crystal  symmetry  case  functional  result
AlGa3P3Sb  #8  -  DFT-PBEsol  unit cell dimension a 6.870 Å; unit-cell parameter b 3.970 Å; lattice parameter c 13.20 Å; density ρ 4.225 g/cm³; mean nearest-neighbour distance 2.387 Å; avg. distance from Ga to its 4 NNs 2.448 Å
Sn4Cu3Au  #64  -  DFT-PBEsol  unit cell dimension a 8.326 Å; unit-cell parameter b 14.54 Å; lattice parameter c 5.142 Å
In2GaAs3  P1  -  DFT-PBE  unit cell dimension a 4.253 Å; unit-cell parameter b 8.219 Å; lattice parameter c 10.18 Å; density ρ 5.259 g/cm³; mean nearest-neighbour distance 2.569 Å; avg. distance from In to its 4 NNs 2.663 Å
Mn2AlSb  P21  -  DFT-PBE  unit cell dimension a 4.938 Å; unit-cell parameter b 4.992 Å; lattice parameter c 4.944 Å; density ρ 7.048 g/cm³; mean nearest-neighbour distance 2.535 Å; conventional unit-cell parameter β 90.59 deg
HgCd5Se2Te4  #156  I-for-Se substitution (ISe) (site 2 of 2), on 1 of 6 sublattice sites  DFT-PBE  unit cell dimension a 4.645 Å; lattice parameter c 22.57 Å; ⟨d⟩ from the doped site to its 4 NNs 3.142 Å; relative change in volume per atom 2.741 %
ordered Cd0.5Zn0.5Te  #156  Tl-for-Cd substitution (TlCd), on 1 of 9 sublattice sites  DFT-PBE  unit cell dimension a 4.527 Å; lattice parameter c 7.506 Å; ⟨d⟩ from the doped site to its 4 NNs 2.998 Å; relative change in volume per atom 1.460 %
GaInNAs  #156  +2.4% biaxial strain in the (0001) plane, indexed on the ordered cell  DFT-PBEsol  unit cell dimension a 3.692 Å; lattice parameter c 6.489 Å
MgCd2ZnS4  Pm  Cl substituting for S (next to 3 Cd and 1 Zn), 12.5% Cl  DFT-r2SCAN  unit cell dimension a 6.843 Å; unit-cell parameter b 4.001 Å; lattice parameter c 6.943 Å; ⟨d⟩ from the doped site to its 4 NNs 2.642 Å; relative change in volume per atom 2.393 %
ordered Ge0.2Si0.8  #166  -  DFT-PBEsol  unit cell dimension a 3.874 Å; lattice parameter c 47.38 Å
Pt2SnSe6  #164  Sb-for-Se substitution (SbSe) (site 1 of 3), on 1 of 24 sublattice sites  r2SCAN+D3(BJ)  unit cell dimension a 3.778 Å; lattice parameter c 16.52 Å; ⟨d⟩ from the doped site to its 3 NNs 2.627 Å; relative change in volume per atom -0.345 %
magnesium silicon nitride  #156  C-for-N substitution (CN) (3-fold site), on 1 of 18 sublattice sites  DFT-PBEsol  unit cell dimension a 3.079 Å; lattice parameter c 5.311 Å; ⟨d⟩ from the doped site to its 3 NNs 1.885 Å; relative change in volume per atom 0.395 %
Sn4Ge3Si5  Cm  -  DFT-PBEsol  unit cell dimension a 10.15 Å; unit-cell parameter b 4.134 Å; lattice parameter c 16.04 Å